Relaxed structures from a DFT study of the aqueous cleavage of the Si-O bond of Si(OSiH3)3-OSiH3 (a cluster model of SiO2) by H2F3⁻; 3 further explicit waters

They can include metastable forms and fragments. Learned potentials proposed many of the starting structures.

The reactants' complex (3 F, 20 H, 7 O and 5 Si atoms, charge -1, singlet), relaxed in B3LYP-D4 in a continuum of water:
35
pbc="F F F"
Si 2.218 0.418 -2.319
O 1.953 -0.397 -0.913
Si 1.222 -0.702 0.49
O -0.233 -1.398 0.264
Si -0.883 -2.694 -0.548
O 0.985 0.621 1.378
Si 1.542 2.052 1.973
O 2.169 -1.74 1.31
Si 3.571 -2.6 1.164
F -3.815 3.003 -0.206
F -2.004 -0.12 -2.193
F -0.482 1.443 -1.507
O -1.627 2.458 0.588
O -4.065 0.179 -0.461
O -2.301 0.063 1.691
H 3.543 -0.036 -2.812
H 2.276 1.876 -2.086
H 1.197 0.07 -3.33
H -2.352 -2.595 -0.453
H -0.427 -2.696 -1.955
H -0.422 -3.939 0.114
H 1.637 3.048 0.882
H 0.599 2.516 3.014
H 2.884 1.845 2.569
H 3.767 -3.349 2.425
H 3.467 -3.543 0.025
H 4.71 -1.678 0.94
H -1.253 0.624 -1.865
H -1.801 1.638 1.122
H -2.847 2.8 0.141
H -1.129 2.117 -0.207
H -4.164 1.15 -0.435
H -3.357 0.031 -1.13
H -3.005 0.004 1.001
H -1.572 -0.473 1.326

The products' complex (3 F, 20 H, 7 O and 5 Si atoms, charge -1, singlet), relaxed in B3LYP-D4 in a continuum of water:
35
pbc="F F F"
Si 3.888 -0.474 -1.555
O 2.242 -0.52 -1.478
Si 0.72 -0.429 -1.969
O -0.18 -1.623 -1.414
Si -0.8 -3.111 -1.082
O 0.06 1.004 -1.618
Si 0.38 2.43 -0.817
O 0.54 0.012 1.304
Si 1.775 -0.968 1.782
F 0.721 -0.54 -3.575
F -3.064 1.356 2.51
F -3.803 2.312 0.556
O -1.984 -0.74 1.157
O -0.479 1.962 3.135
O -2.86 0.45 -1.21
H 4.421 -1.607 -0.767
H 4.313 -0.591 -2.97
H 4.358 0.809 -0.988
H -0.475 -3.476 0.313
H -0.207 -4.101 -2.012
H -2.266 -3.058 -1.27
H 0.346 3.511 -1.83
H 1.717 2.378 -0.191
H -0.682 2.654 0.181
H 1.656 -1.311 3.225
H 1.822 -2.232 1.01
H 3.03 -0.209 1.575
H -3.462 1.879 1.487
H -3.207 1.202 -0.681
H -2.292 -0.445 0.268
H -2.393 -0.08 1.761
H -1.429 1.799 2.948
H -0.021 1.357 2.516
H -0.399 -0.34 1.222
H -1.987 0.741 -1.522

An intermediate (3 F, 20 H, 7 O and 5 Si atoms, charge -1, singlet), relaxed in B3LYP-D4 in a continuum of water:
35
pbc="F F F"
Si 0.176 -3.351 0.841
O -0.009 -1.717 0.884
Si 0.997 -0.434 0.565
O 1.228 0.022 -1.041
Si 2.468 -0.353 -2.079
O 1.879 0.343 1.749
Si 3.369 0.134 2.413
O -0.326 0.69 0.76
Si -0.249 2.248 1.276
F 2.348 -1.575 0.373
F -2.556 -1.552 -1.598
F -2.279 2.426 -2.217
O -4.12 1.814 -0.309
O -1.027 0.42 -2.524
O -2.742 -0.367 0.427
H 0.61 -3.821 -0.497
H 1.137 -3.826 1.866
H -1.155 -3.936 1.138
H 3.784 0.023 -1.514
H 2.464 -1.783 -2.462
H 2.222 0.459 -3.296
H 3.488 -1.18 3.091
H 3.535 1.206 3.425
H 4.448 0.267 1.404
H -0.057 2.353 2.744
H -1.546 2.888 0.942
H 0.837 3 0.596
H -1.594 -0.349 -2.266
H -2.661 -1.019 -0.628
H -4.096 2.492 0.384
H -3.494 2.133 -0.997
H -0.24 0.369 -1.926
H -1.716 1.547 -2.336
H -1.822 -0.007 0.596
H -3.3 0.435 0.218

An intermediate (3 F, 20 H, 7 O and 5 Si atoms, charge -1, singlet), relaxed in B3LYP-D4 in a continuum of water:
35
pbc="F F F"
Si 3.672 -1.865 0.408
O 2.381 -0.862 0.622
Si 1.13 -0.287 -0.292
O -0.325 -1.086 -0.308
Si -1.054 -2.04 -1.45
O 1.217 1.181 -1.039
Si 1.598 1.714 -2.551
O 0.581 0.589 1.255
Si 1.296 0.466 2.773
F 1.68 -1.122 -1.692
F -4.337 0.46 -0.352
F -3.499 0.72 1.78
O -2.327 1.813 -1.618
O -1.374 2.034 0.926
O -1.817 -1.389 2.145
H 4.37 -1.942 1.713
H 3.226 -3.221 0.007
H 4.598 -1.324 -0.615
H -2.421 -2.317 -0.953
H -1.139 -1.327 -2.747
H -0.328 -3.319 -1.624
H 0.672 1.148 -3.562
H 1.458 3.189 -2.536
H 2.993 1.362 -2.906
H 2.659 1.036 2.756
H 1.306 -0.93 3.249
H 0.428 1.288 3.649
H -1.593 2.018 -0.042
H -3.974 0.568 0.643
H -1.856 1.253 -2.252
H -3.085 1.269 -1.308
H -0.292 1.235 1.125
H -1.231 -1.258 1.376
H -2.156 1.593 1.348
H -2.458 -0.649 2.074
